Simulation summary

K<sub>6</sub>TaNbO<sub>16</sub> [C2] by PBE => mean distance from the K site to its 4 nearest neighbours 2.751 Å